monoclinic SnHgAg2TeSe3 [#8]
functional: hybrid DFT (HSE06)
calculated min. direct gap: 0.26 eV
calculated fundamental gap including spin–orbit effects: 0.20 eV

rhombohedral GaInO2 [#155]
functional: hybrid DFT (HSE06)
calculated min. direct gap: 1.59 eV
calculated fundamental gap including spin–orbit effects: 1.39 eV

monoclinic Sn2Tl2S3 [#15]
functional: hybrid DFT (HSE06)
calculated min. direct gap: 1.37 eV
calculated fundamental gap including spin–orbit effects: 1.01 eV

α-ZrNI [Pmmn]
functional: hybrid DFT (HSE06)
calculated min. direct gap: 2.19 eV
calculated fundamental gap including spin–orbit effects: 2.02 eV

monoclinic GaZnAgSe3 [#9]
functional: hybrid DFT (HSE06)
calculated min. direct gap: 1.45 eV

orthorhombic Sn2Sr3O7 [#63]
functional: hybrid DFT (HSE06)
calculated min. direct gap: 4.21 eV
calculated fundamental gap including spin–orbit effects: 4.09 eV

Al2CS [P-3m1]
functional: hybrid DFT (HSE06)
calculated min. direct gap: 4.04 eV

orthorhombic Cs2SiAs2 [#72]
functional: hybrid DFT (HSE06)
calculated min. direct gap: 2.23 eV
calculated fundamental gap including spin–orbit effects: 1.78 eV

monoclinic Ge2Se3 [#14]
functional: r2SCAN+rVV10
calculated min. direct gap: 1.38 eV

spinel ZnGa2O4 [Fd-3m], no spin
functional: r2SCAN+U+rVV10
calculated min. direct gap: 3.42 eV

AgIn3P2Te2 [P-4m2]
functional: hybrid DFT (HSE06)
calculated min. direct gap: 0.73 eV

Hg2BeTe3 [Cmc21]
functional: hybrid DFT (HSE06)
calculated min. direct gap: 1.16 eV